Simulation summary

We ran r2SCAN+SOC on a Bi-on-Fe substitution (BiFe) in L12 Fe3Ge (8.33% Bi) and found that its electronic DOS in a window of about ±0.4 eV centered on the Fermi energy is 0.559 states/eV per atom, its net spin magnetization integrated over the cell is 29.99 μ_B, its largest single-site spin moment (m_max) is 2.819 μ_B and its largest magnitude of the atomic orbital moment μ_L is 0.068 μ_B.
We ran r²SCAN on the (10-10) surface plane of Bi4Pt3Te2 [P31m] (6.1 Å film) and found that its average nearest-neighbour interatomic distance is 2.680 angstrom, its film thickness measured between the outermost atomic centers is 4.658 angstrom and its shortest interatomic contact is 2.635 angstrom.
We ran r²SCAN on Rh2SrSiGe [I4mm] and found that its electronic DOS in a window of about ±0.4 eV centered on the Fermi energy is 0.321 states/eV per atom.
When the (001) surface plane of SnNa4Se4 [P-42_1c] (10.9 Å film) is calculated with r²SCAN, the ionization potential (IP) is 5.91 eV.
We ran PBEsol on a neutral vanadium vacancy (Vac_{V}) (next to 1 Co and 13 V) in CoV8 [I4/mmm] (27-atom cell) and found that its electronic DOS in a window of about ±0.4 eV centered on the Fermi energy is 1.180 states/eV per atom.
We ran HSE06 on Zn3HgS4 [R3m] and found that its computed widest band gap in the vicinity of the Fermi level is 1.339 eV and its computed HOMO-LUMO gap is 1.339 eV.
When the (010) surface of BaPtZn3 [Cmc21] (6.0 Å film) is calculated with PBEsol, the electronic DOS in a window of about ±0.2 eV centered on the Fermi energy is 0.572 states/eV per atom.
When a S-on-Te substitution (STe) (site 5 of 5) in Ti4HfTe10 [P-3m1] (1 in 30) is calculated with r2SCAN+D3(BJ), the electronic DOS in a window of about ±0.4 eV centered on the Fermi energy is 0.450 states/eV per atom.
When CdZn2HgS4 [Pm] is calculated with Stillinger-Weber (force field), the V/N is 22.2 A^3/atom.
When a neutral Al vacancy (VAl) in AlCu2Ta [P4mm] (32-atom cell) is calculated with HSE06, the electronic DOS in a window of about ±0.4 eV centered on the Fermi energy is 0.357 states/eV per atom.
We ran r2SCAN+rVV10+SOC on RuZr2Ge2 [P4/mbm] and found that its electronic DOS in a window of about ±0.4 eV centered on the Fermi energy is 0.390 states/eV per atom.
We ran BLYP on the (110) surface plane of Sn2Au3Sb2 [C2/m] (12.1 Å film) (remark: doubtful: it includes the strain energy of another functional's geometry) and found that its surface energy per unit area is 0.13 J/m².
When Ga2AlSi3P3 [Cm] is calculated with HSE06, the formation enthalpy is -0.35 eV per atom.
We ran r²SCAN on an In-on-Zn substitution (InZn) in SnZnCu2Se3Te [Cm] (1 in 4) and found that its lattice constant a is 8.286 angstrom, its b is 8.298 angstrom, its unit cell dimension c is 7.148 angstrom, its mean dopant–neighbour distance over the 4 closest atoms is 2.675 angstrom and its relative change in volume per atom is 2.403 %.
When a neutral Bi vacancy (VBi) in bismuth phosphide [P2/m] (32-atom cell, Bi-rich) is calculated with HSE06 (remark: doubtful: it includes the strain energy of another functional's geometry), the energy of formation is 1.84 eV.
When a neutral N vacancy (VN) (site 3 of 4) in AlIn6ScN8 [C2/m] (32-atom cell, from the pure elements) is calculated with HSE06 (remark: doubtful: it includes the strain energy of another functional's geometry), the energy of formation is 2.72 eV.
When a (010) film of Co5Pt6Cu (about 11 Å thick ({110} on the underlying tetragonal axes), with Fe for the outermost Co) is calculated with PBEsol, the computed bandgap is 0.00 eV.
We ran r2SCAN+D3(BJ)-ATM on a Ca-on-Zr substitution (CaZr) in zirconia [P4_2/nmc] (1 in 16) and found that its computed widest band gap in the vicinity of the Fermi level is 4.563 eV and its computed HOMO-LUMO gap is 0.000 eV. As measured, undoped ZrO2 (tetragonal, P42/nmc) has a band gap of 5.8 eV.
We ran PBEsol on Pd2BaGeAs [I4/mmm] and found that its lowest ω_opt(Γ) (< 0 if imaginary) is 65.68 1/cm.
We ran vdW-DF on a Pt-on-Ni substitution (PtNi) in wolframite nickel tungstate (1 in 4) (remark: doubtful: it includes the strain energy of another functional's geometry) and found that its substitution energy E_sub is 2.82 eV.
When a S-on-Se substitution (SSe) (site 3 of 3) in MoNbSe3Te [P-3m1] (1 in 18) is calculated with r2SCAN+rVV10, the substitution energy E_sub is -0.30 eV.
We ran PBEsol+D3(BJ) on a Sn-on-Ga substitution (SnGa) in 2H-copper gallium oxide (1 in 8) (remark: doubtful: it includes the strain energy of another functional's geometry) and found that its substitution energy E_sub is 2.19 eV.
We ran r2SCAN+rVV10 on the (0001) surface of Pd3In [P63/mmc] (11.3 Å film) and found that its surface energy per unit area is 1.61 J/m².
We ran HSE06 on an In-on-Ge substitution (InGe) (site 2 of 2) in PtLa8Ge5 [I-4] (1 in 10) and found that its computed HOMO-LUMO gap is 0.000 eV.
We ran LDA on a Nb-on-W substitution (NbW) in FeCrW [Imma] (1 in 12) (remark: doubtful: it includes the strain energy of another functional's geometry) and found that its substitution energy E_sub is -0.10 eV.
We ran HSE06+D3(BJ) on a Bi-on-S substitution (BiS) (site 3 of 3) in hafnium trisulfide [P2_1/m] (1 in 24) and found that its computed HOMO-LUMO gap is 0.494 eV, its net spin magnetization integrated over the cell is 1 μ_B and its largest single-site spin moment (m_max) is 0.280 μ_B.
We ran r²SCAN on a Hg-on-Cu substitution (HgCu) in ZnCu2SiSe3Te [Cm] (1 in 8) and found that its lattice constant a is 8.074 angstrom, its b is 8.099 angstrom, its unit cell dimension c is 6.934 angstrom, its mean dopant–neighbour distance over the 4 closest atoms is 2.681 angstrom and its relative change in volume per atom is 3.230 %.
When a Cu-on-Cd substitution (CuCd) (site 1 of 3) in Cd7MgO8 [P3m1] (14.3% Cu) is calculated with HISS, the computed widest band gap in the vicinity of the Fermi level is 1.985 eV, the computed HOMO-LUMO gap is 1.985 eV, the net spin magnetization integrated over the cell is 1 μ_B and the largest single-site spin moment (m_max) is 0.807 μ_B.
When a Fe-on-Sn substitution (FeSn) (site 2 of 2) in Sn2ZnHgSb4 [I-4] (1 in 8) is calculated with HSE06, the substitution energy E_sub is 1.23 eV.
We ran r²SCAN on the (100) surface plane of CoFe3 [P4/nmm] (4.2 Å film) and found that its work function is 3.70 eV.
We ran HISS on TiMo3S4Se4 [P3m1] (remark: doubtful: the average over energy may be far from the value at the Fermi level itself, and can even change the other way) and found that its electronic DOS in a window of about ±0.4 eV centered on the Fermi energy is 0.023 states/eV per atom.
We ran PBEsol on neutral antisite Pd on the Y sublattice (PdY) in Pd6Y2B [Fm-3m] (36-atom cell) and found that its electronic DOS in a window of about ±0.4 eV centered on the Fermi energy is 0.399 states/eV per atom.